Simulation summary

We ran r2SCAN+rVV10 on GaMe3 adsorbed on bare Si(111), with adatoms and rest atoms (2×2) (associative (non-dissociative) adsorption at 0.65 nm⁻²) (remark: at best metastable, as a reacted form is lower in r2SCAN+rVV10) and found that its shortest bond from adsorbate Ga to surface Si is 2.56 Å and its largest change in Ga-C bond length on adsorption is 0.041 Å.